SevenNet-l3i5 (machine-learned potential) gives monoclinic GdNbS4 (No. 15) a lowest optical-branch frequency at the BZ center (negative for an imaginary mode) of 64.11 cm⁻¹. r²SCAN predicts that tetragonal Zr2MnIr2NiAl2 (No. 115) has a lowest optical-branch frequency at the BZ center (negative for an imaginary mode) of 100.4 cm⁻¹.